Hf2ZrO6 (Immm) by GW (G0W0@PBEsol) -> calculated band-gap energy 5.05 eV